We ran r2SCAN on Na6VH8 [Fm-3m] and found that its average Bader volume per Na atom is 9.9 Å3, its average Bader volume per V atom is 13.4 Å3 and its average Bader volume per H atom is 15.7 Å3.

When K2Cd3Ge2S8 [C2] is calculated with r2SCAN+rVV10, the average Bader volume per K atom is 20.2 Å3, the average Bader volume per Cd atom is 20.3 Å3, the average Bader volume per Ge atom is 12.5 Å3 and the average Bader volume per S atom is 30.6 Å3.

When RbTl2F8 [C2/m] is calculated with r2SCAN, the average Bader volume per Rb atom is 23.8 Å3, the average Bader volume per Tl atom is 13.8 Å3 and the average Bader volume per F atom is 13.6 Å3.

When PdPtAu2 [R3m] is calculated with r2SCAN, the average Bader volume per Pd atom is 15.4 Å3, the average Bader volume per Pt atom is 16.7 Å3 and the average Bader volume per Au atom is 16.5 Å3.

We ran r2SCAN on Cd2PaVO6 [R3] and found that its average Bader volume per Cd atom is 15.0 Å3, its average Bader volume per Pa atom is 15.3 Å3, its average Bader volume per V atom is 8.0 Å3 and its average Bader volume per O atom is 12.8 Å3.

We ran r2SCAN on Mo2Cr3B2 [C2/m] and found that its average Bader volume per Mo atom is 13.5 Å3, its average Bader volume per Cr atom is 10.7 Å3 and its average Bader volume per B atom is 8.8 Å3.

We ran r2SCAN on ScZrW4 [F-43m] and found that its average Bader volume per Sc atom is 10.8 Å3, its average Bader volume per Zr atom is 14.8 Å3 and its average Bader volume per W atom is 21.2 Å3.

We ran r2SCAN on LaNiRhIn [Pmma] and found that its average Bader volume per La atom is 22.1 Å3, its average Bader volume per Ni atom is 14.0 Å3, its average Bader volume per Rh atom is 18.8 Å3 and its average Bader volume per In atom is 26.4 Å3.

We ran r2SCAN+U on Li2ScPuO6 [R3] and found that its average Bader volume per Li atom is 3.1 Å3, its average Bader volume per Sc atom is 8.4 Å3, its average Bader volume per Pu atom is 12.8 Å3 and its average Bader volume per O atom is 14.1 Å3.

We ran r2SCAN on Nb3Fe8Sn [P3m1] and found that its average Bader volume per Nb atom is 15.0 Å3, its average Bader volume per Fe atom is 12.8 Å3 and its average Bader volume per Sn atom is 18.8 Å3.

When Hf2Rh5Ir [Pbam] is calculated with r2SCAN, the average Bader volume per Hf atom is 11.5 Å3, the average Bader volume per Rh atom is 15.9 Å3 and the average Bader volume per Ir atom is 17.9 Å3.

When MgNi9Sb2 [P4/mmm] is calculated with r2SCAN, the average Bader volume per Mg atom is 4.8 Å3, the average Bader volume per Ni atom is 12.3 Å3 and the average Bader volume per Sb atom is 16.0 Å3.

We ran r2SCAN+rVV10 on La2BiAs [P63/mmc] and found that its average Bader volume per La atom is 24.3 Å3, its average Bader volume per Bi atom is 46.6 Å3 and its average Bader volume per As atom is 37.8 Å3.

When LaPdCuSi2 [I-4m2] is calculated with r2SCAN, the average Bader volume per La atom is 20.6 Å3, the average Bader volume per Pd atom is 19.4 Å3, the average Bader volume per Cu atom is 14.3 Å3 and the average Bader volume per Si atom is 17.2 Å3.

When Ca2Zn5Al [Cmcm] is calculated with r2SCAN, the average Bader volume per Ca atom is 14.4 Å3, the average Bader volume per Zn atom is 20.9 Å3 and the average Bader volume per Al atom is 24.8 Å3.

We ran r2SCAN on Sc11Ge10 [I4/mmm] and found that its average Bader volume per Sc atom is 11.9 Å3 and its average Bader volume per Ge atom is 27.3 Å3.